Computed values

InGaSSe in R3m, sheet, 2 layers | HSE06@PBE | electron affinity: 4.4 eV
orthorhombic tridymite (SiO2) in C2221, (110) surface, 4.4 Å film | HSE06 | electron affinity: 2.4 eV [experiment: SiO2 (phase not stated): electron affinity 0.9 eV]